tetragonal Sn<sub>2</sub>ZnLa [No. 129]; DFT-r2SCAN; 5s-projected electron count per Sn site in the occupied bands 1.5; centre of gravity of the occupied Sn 5s states with respect to the Fermi energy -7.03 eV; 5p-projected electron count per Sn site in the occupied bands 2.9; centre of gravity of the occupied Sn 5p states with respect to the Fermi energy -2.11 eV
trigonal V<sub>2</sub>RhSrO<sub>8</sub> [No. 164]; DFT-r2SCAN; 4d-projected electron count per Rh site in the occupied bands 6.8; centre of gravity of the occupied Rh 4d states with respect to the Fermi energy -3.48 eV; 3d-projected electron count per V site in the occupied bands 3.0; centre of gravity of the occupied V 3d states with respect to the Fermi energy -3.79 eV; 2p-projected electron count per O site in the occupied bands 4.8; centre of gravity of the occupied O 2p states with respect to the Fermi energy -3.05 eV
tetragonal AmCuRa<sub>2</sub>O<sub>6</sub> [No. 139]; r2SCAN+U; 3d-projected electron count per Cu site in the occupied bands 9.2; barycentre of the filled part of the Cu 3d band referenced to the valence band edge E<sub>v</sub> -3.67 eV; 6d-projected electron count per Am site in the occupied bands 1.7; barycentre of the filled part of the Am 6d band referenced to the valence band edge E<sub>v</sub> -3.75 eV; 5f-projected electron count per Am site in the occupied bands 5.8; barycentre of the filled part of the Am 5f band referenced to the valence band edge E<sub>v</sub> -1.86 eV
monoclinic NdK<sub>3</sub>As<sub>2</sub>S<sub>8</sub> [No. 15]; r2SCAN+rVV10; 3p-projected electron count per S site in the occupied bands 4.7; barycentre of the filled part of the S 3p band referenced to the valence band edge E<sub>v</sub> -1.85 eV
Cs2TlNiOF5 [I4mm]; r2SCAN+U; 3d-projected electron count per Ni site in the occupied bands 8.1; barycentre of the filled part of the Ni 3d band referenced to the valence band edge E<sub>v</sub> -2.91 eV; 2p-projected electron count per O site in the occupied bands 5.1; barycentre of the filled part of the O 2p band referenced to the valence band edge E<sub>v</sub> -1.15 eV; 2p-projected electron count per F site in the occupied bands 5.7; barycentre of the filled part of the F 2p band referenced to the valence band edge E<sub>v</sub> -3.31 eV
monoclinic BiBaAs [No. 12]; r2SCAN+rVV10; 4s-projected electron count per As site in the occupied bands 1.8; centre of gravity of the occupied As 4s states with respect to the Fermi energy -9.99 eV; 4p-projected electron count per As site in the occupied bands 4.2; centre of gravity of the occupied As 4p states with respect to the Fermi energy -2.04 eV
hexagonal GeI<sub>2</sub> [No. 186]; r2SCAN+rVV10; 4s-projected electron count per Ge site in the occupied bands 2.0; barycentre of the filled part of the Ge 4s band referenced to the valence band edge E<sub>v</sub> -6.55 eV; 4p-projected electron count per Ge site in the occupied bands 1.9; 5p-projected electron count per I site in the occupied bands 5.1; barycentre of the filled part of the I 5p band referenced to the valence band edge E<sub>v</sub> -2.12 eV
hexagonal Fe<sub>3</sub>CrZr<sub>2</sub> [No. 194]; DFT-r2SCAN; 4d-projected electron count per Zr site in the occupied bands 3.2; centre of gravity of the occupied Zr 4d states with respect to the Fermi energy -2.00 eV; 3d-projected electron count per Cr site in the occupied bands 5.1; centre of gravity of the occupied Cr 3d states with respect to the Fermi energy -1.97 eV; 3d-projected electron count per Fe site in the occupied bands 6.7; centre of gravity of the occupied Fe 3d states with respect to the Fermi energy -2.44 eV